DFT results

Hf3Nb5C7N [Amm2]
functional: PBE
remark: doubtful: the cell and its end members may not have kept one structure
ΔH_mix relative to Hf3Nb5N8 (Amm2) and Hf3Nb5C8 (Amm2): -30.23 meV per atom